Computed values

formula & space group & case & theory & remark & result \\
\hline
tantalum carbide & Fm-3m & niobium substitutional on tantalum & r2SCAN meta-GGA & - & Bader charge on Nb 1.81 e; magnetic moment on the Nb atom 0 μB; relaxation volume ΔV_rel 0.3 Å^3; minimum Nb-C distance 2.25 Å \\
ZrO2:Al,Cl (antipolar Pbca, Al = 6.25% of cations, Cl = 3.12% of anions) & - & fully relaxed Zr30Al2O62Cl2 supercell, one special quasi-random structure & DFT (PBEsol) & not checked against measurements & theoretical band gap E_g (counting any defect levels) 3.57 eV \\